We ran LAK on r2SCAN geometries on a Ga atom (bonded to 4 O; 3.71 Å from the defect) at an O vacancy holding two H (charge +2; as one H on metal and a hydroxyl; the missing O was bonded to 3 In and 1 Ga; nearest metals In at 2.1 Å, In at 2.2 Å, Ga at 2.3 Å, In at 2.4 Å and Ga at 3.4 Å) in glassy InGaZnO4 (remark: such values missed their lab check; a learned potential made the glass) and found that its ⁷¹Ga quadrupolar coupling constant C_Q is -19.0 MHz.

We ran ωB97X-D3(BJ) on gaseous MoH(cyclo[CH2CHCHCHCHCHCH])(OSiH2OSiH2OH)(CO)2 (remark: a species has a lower, rearranged form) and found that its μ is 5.60 D.

We ran r2SCAN+rVV10//rev-vdW-DF2 on the dissociation of adsorbed HI into adsorbed H and I on the Al-terminated γ-TiAl(110) surface (remark: the same calculation in rev-vdW-DF2 missed its lab check; the path may rise further; only an estimate, as no saddle converged; the slab's lower magnetic state isn't used) and found that its reaction barrier measured from the adsorbed reactant is 0.05 eV and its saddle-point energy with respect to the gaseous reactant is -0.23 eV.

When Na in an interstitial position (Na_i) in wurtzite GaN (P63mc, #186) is calculated with DD-RSH-CAM, the shortest Na–N bond length, q = +1 is 2.12 Å.

When substitutional Ni on the Al site at the Σ3 (112)[1-10] symmetric tilt grain boundary of CsCl-type RuAl (one solute per 0.87 nm² of boundary area) is calculated with r²SCAN (remark: not checked against measurements; a lower, rearranged form isn't counted; the host has moments that may be an artifact), the energy change on moving the solute from a substitutional site in bulk RuAl to the most stable segregation site is -0.23 eV.

When Ag on Mo's site at the top of the slip by 1/2[11-1] on (112) in Mo (Im-3m) is calculated with PBEsol on r2SCAN geometries (remark: not checked against measurements), the segregation energy at the site closest to the fault plane (negative = bound) is -0.914 eV.

When a Ti atom occupying a Hf lattice site (Ti_Hf) in HfZrO4 (Pc, #7) (polar orthorhombic phase, Hf and Zr in alternate (001) planes, charge -2, spin 1, about C1 symmetry, nucleus: Ti with 7 O at 2.15 to 2.41 Å, part of the defect and with the most spin) is calculated with r2SCAN on HSE06 geometries (remark: transition-metal guests' couplings missed their lab check; the orbital term is left out, and may be large; in a test radical the isotropic part was over 25% off the all-electron value), the axial component of the ⁴⁷Ti hyperfine tensor, (A∥ − a_iso)/2 is -1.68 MHz.

When the reaction Si-H* + Si(nPr)(OMe)3 → Si-OMe* + SiH(nPr)(OMe)2 (Si(nPr)(OMe)3 = trimethoxy(propyl)silane) on Si(100)-(2×1):H with one H per dimer atom (A = 1.18 nm², P = 10 Pa) is calculated with transition-state theory on optB88-vdW//r2SCAN+rVV10 (remark: r2SCAN+rVV10 missed its lab check on sticking probabilities), the log10 of the net turnover frequency in s⁻¹ at 150 °C, neglecting competing reactions is -12.5, the log10 of the net turnover frequency in s⁻¹ at 250 °C, neglecting competing reactions is -10.9, the log10 of the net turnover frequency in s⁻¹ at 350 °C, neglecting competing reactions is -9.9 and the log10 of the net turnover frequency in s⁻¹ at 450 °C, neglecting competing reactions is -9.1.

We ran transition-state theory on optB88-vdW//r2SCAN+rVV10 on (cyclopentadienyl)tris(dimethylamido)hafnium adsorbed on a full inhibitor layer of benzenethiol (bound by PhSH → C6H5* + S* + ½ H2; 2.0 per nm²), less one molecule per cell, on clean W(110) surface (A = 1.48 nm², P = 10 Pa) (remark: not checked against measurements; with estimated vibrations) and found that its log10 of the equilibrium site occupancy (fraction of sites) by the intact molecule at 250 °C, neglecting reactions is -6.1.

When the bcc Mo(110) / Al4-terminated Pnma Al3Ni(011) junction (listed from the bottom up, matched at 8:1 surface cells, strained by up to 2.2%, each crystal's close-packed rows turned from the last one's by 12°) is calculated with r²SCAN (remark: an idealized interface), the interface plane spacing, Mo (lower) / Al3Ni (upper) is 2.16 Å, the minimum Mo–Al distance across the lower Mo/upper Al3Ni interface is 2.55 Å and the minimum Mo–Ni distance across the lower Mo/upper Al3Ni interface is 2.66 Å.

When a short-circuited W(110)/Hf0.5Zr0.5O2(001)/W(110) capacitor with a polar Pca2_1 film (8 cation planes thick, ordered alloy, bcc W strained to fit the film, abrupt single-domain model, polarization counted from cubic fluorite, with 1 O removed for each outermost cation at its top interface, polarized away from the top interface) is calculated with LDA on r2SCAN+rVV10 geometries (remark: the same calculation in HSE06 missed its lab check), the electron Schottky barrier height with polarization pointing away from the interface is 1.21 eV, the EC − EF at the interface that the polarisation points towards is 1.58 eV, the hole Schottky barrier height with polarization pointing away from the interface is 2.80 eV and the p-type SBH (polarization into the interface) is 2.42 eV.

When cleavage of the Ti–O bond by the oxygen atom of NH2OH in a Ti(OH)3-OTi(OH)3 cluster representing TiO2 in water (3 extra explicit H2O, [etchant] = 1 M, direct route, no adduct) is calculated with PBE0-D3(BJ)/SMD//B3LYP-D4 (remark: this method missed its lab check; includes the metal's uptake of water; the metal may hold too few waters; forms with a further bridge, which can be much lower, were left out), the ΔGRC relative to isolated reactants (T = 25 °C) is -8.5 kJ mol⁻¹ and the free energy of the product complex with respect to the isolated reactants at 25 °C is 26.5 kJ mol⁻¹.

When the gas-phase reaction MoEt6 + H2O → MoEt5(OH) + C2H6 is calculated with PBE0-D3(BJ) (remark: not checked against measurements), the heat of reaction at 298 K (ΔH, negative if exothermic) is -129.3 kJ mol⁻¹ and the reaction entropy at a temperature of 298 K and a pressure of 1 bar is -2 J/(mol K).

When an O vacancy (charge +2; 1.2 Å into the amorphous SiO2 from the interface at the Ga face (0001) of GaN; nearest its centre are Ga at 2.3 Å, O at 2.4 Å and Si at 2.9 Å) in a stack of GaN/SiO2 heterostructure formed on the polar surfaces of GaN is calculated with PBEsol on HSE06 geometries (remark: atoms' shifts narrowly missed their lab check; one small model of the interface; atoms move off their sites), the initial-state O 1s binding energy shift due to the defect, for a single atom 3.2 Å from the defect centre is -0.23 eV, the defect-induced ΔEB(N 1s) (initial state, averaged over 2 atoms 3.3 Å from the defect center) is 0.98 eV, the initial-state Ga 2p binding energy shift due to the defect, for a single atom 3.4 Å from the defect centre is 0.23 eV, the initial-state O 1s binding energy shift due to the defect, for a single atom 3.4 Å from the defect centre is 0.67 eV, the initial-state Ga 2p binding energy shift due to the defect, for a single atom 3.5 Å from the defect centre is 1.07 eV and the initial-state O 1s binding energy shift due to the defect, for a single atom 3.5 Å from the defect centre is 1.05 eV.

When Ta in an interstitial position (Ta_i) in beta-Si3N4 (charge +1, spin 1, about S6 symmetry, nucleus: N with 3 Si at 1.73 to 1.74 Å, 3.29 Å from the atom with the most spin, mean of 6 alike) is calculated with DD-PBE0 on HSE06 geometries, the ¹⁴N isotropic hyperfine coupling constant is 1.92 MHz, the axial part b of the ¹⁴N hyperfine interaction (A∥ = a_iso + 2b) is 0.47 MHz, the ¹⁴N nuclear quadrupole coupling constant is -2.33 MHz and the ∫(ρ↑ − ρ↓) dV over the atom's Voronoi cell is 0.028 electrons.

When an antiparallel bilayer of Bi2Se3 on InSe sliding from AbbA BaCbA to AbbA CbAcB stacking (site order bottom to top, uppercase = anion, coherently strained layers) is calculated with LDA (remark: not checked against measurements; the LDA lacks long-range dispersion), the interlayer binding energy (in AbbA CbAcB stacking) is 13.25 meV/Å².